First-principles data

- K2Cd2O3 (space group P21/c): DFT-HSE06 computed least direct gap 1.96 eV
- orthorhombic NiRh₂Sb₂Te₄ (space group Pmn2₁): DFT-r2SCAN formation energy -0.39 eV per atom
- hexagonal WC: DFT-r2SCAN density 15.61 g/cm³, energy above competing phases -172 meV/atom, cohesive energy 7.97 eV/atom, states at Fermi level 0.14 per eV per atom [experiment: density 15630 kg/m³ (hexagonal), cohesive energy 8.31 eV per atom (hexagonal, atomization energy from thermochemical data at 298 K)]
- tetragonal CsNi₂Si₂ (space group I4/mmm), (001) facet, spin-restricted: DFT-PBE surface energy 0.24 J/m²
- LaCuO3 (space group R-3c): DFT-r2SCAN density 7.24 g/cm³, cohesive energy 5.54 eV/atom
- tetragonal HeTi₈Mo₄Al₄ (space group I4/mmm), spin-restricted: DFT-r2SCAN density 5.51 g/cm³, cohesive energy 4.52 eV/atom, states at Fermi level 0.587 per eV per atom
- tetragonal CsPd₂TlGe₂ (space group P4mm): r2SCAN+rVV10 net magnetic moment 0.00 μB per atom
- cubic LuRu (space group Pm3̄m), (110) facet: r2SCAN+rVV10 surface energy 2.15 J/m²
- orthorhombic Dy₂Ni₂Al (space group Immm): DFT-r2SCAN (remark: 4f moments left out) net magnetic moment 0.00 μB per atom
- SnO grown in a hydrogen ambient (10^−2 bar, 300 °C, anion share 1) with Na at a doping level of 10^19.72 cm⁻³ and given a post-growth anneal at 250 °C: VASP (PBEsol) (remark: hydrogen from H2 or its compound with the anion, whichever gives it the lower chemical potential) log10 of the holes per cm³ 19.74, log10 of the compensating charge per cm³ 12.01, supersaturation 0.271 eV
- germanium containing 10^20.08 gallium atoms per cm³ and grown at 825 °C: HSE (25% exact exchange in Si, 33% in Ge) defect energies in mass action log10 of the holes per cm³ 20.08, supersaturation -0.404 eV
- rhombohedral ThNF (space group R3̄m), (0001) facet: DFT-r2SCAN ionisation energy by the slab's functional 4.32 eV, electron affinity by the slab's functional 1.75 eV
- threefold-coordinated N adjacent to Nb in 2 nm HfO₂ on 1.17 nm SiO₂: DFT-PBEsol equivalent oxide thickness 1.62 nm
- hexagonal LaCd₃P₃ (space group P6₃/mmc): r2SCAN+rVV10 formation energy -0.66 eV per atom
- AgTaO3 (space group R-3c): DFT-r2SCAN net magnetic moment 0.00 μB per atom
- hexagonal DyRhBi (space group P6̄2m): DFT-r2SCAN formation energy -0.84 eV per atom